First-principles data

Calculations on the band of the antisymmetric deformation of CH3 bonded to C (4 modes per cell) at the reacting site after the step O-HfCl3* + iPrOH → O-HfCl2(OiPr)* + HCl (earlier: HfCl4 binds at O-H and loses Cl as HCl) on α-cristobalite SiO2(101) with a single-silanol density of 4.9 nm⁻² (supercell cross-section 1.6 nm²) with r2SCAN+rVV10 (remark: such values missed their lab check in r2SCAN+rVV10; the product may have lower forms) yield a harmonic wavenumber of the band's lowest mode of 1462 cm-1 and a harmonic wavenumber of the band's highest mode of 1493 cm-1.
Calculations on the band of the umbrella of CH3 bonded to C (2 modes per cell) at the reacting site before the step ZnEt* → Zn* + Et* (earlier: ZnEt2 dissociates at its bond to Et) on bare Ru(0001) (1.0 nm² cell) with r2SCAN+rVV10 (remark: such values missed their lab check in r2SCAN+rVV10) yield a harmonic wavenumber of the band's lowest mode of 1373 cm-1 and a harmonic wavenumber of the band's highest mode of 1392 cm-1.
Calculations on the band of the antisymmetric Al-C stretch of CH3 bonded to Al (the lower in wavenumber of 2 such; 2 modes per cell) at the reacting site after the step O-SiMe3* + Al2Me6 → O-Al2Me5* + SiMe4 (earlier: SiMe3(NMe2) binds at O-H and loses NMe2 as HNMe2) on hydroxylated alpha-Al2O3 (0001) carrying 15.3 × 10¹⁴ bridging OH/cm² (supercell cross-section 1.4 nm²) with r2SCAN+rVV10 (remark: such values missed their lab check in r2SCAN+rVV10; the product may have lower forms; less sure, as it couples to atoms that were held) yield a harmonic wavenumber of the band's lowest mode of 569 cm-1, a harmonic wavenumber of the band's highest mode of 596 cm-1, a harmonic wavenumber (as seen by a field normal to the surface) of 572 cm-1 and a harmonic wavenumber (as seen by a field parallel to the surface) of 594 cm-1.
Calculations on the band of the Si-O stretch of OH bonded to Si (5 modes per cell) at the reacting site before the step O-H* + SiMe3(NMe2) → O-SiMe3* + HNMe2 on Si(111), with one OH on each top Si atom (1.2 nm² cell) with r2SCAN+rVV10 (remark: an idealized termination) yield a harmonic wavenumber of the band's lowest mode of 795 cm-1 and a harmonic wavenumber of the band's highest mode of 833 cm-1.
With r2SCAN+rVV10, we obtain for the band of the Hf-Cl stretch of Cl bonded to Hf (mixed with the antisymmetric Hf-O stretch of OH bonded to two Hf; Hf-O stretch of OH bonded to two Hf; 2 modes per cell) at the reacting site before the step O-H* + O-HfCl3* → (O)2HfCl2* + HCl (earlier: HfCl4 binds at O-H and loses Cl as HCl) on a-HfO2 (6.7 OH/nm²) (supercell cross-section 1.2 nm²) (remark: such values missed their lab check in r2SCAN+rVV10; one small patch, and a learned potential made the glass; less sure, as it couples to atoms that were held) a harmonic wavenumber of the band's lowest mode of 367 cm-1 and a harmonic wavenumber of the band's highest mode of 373 cm-1.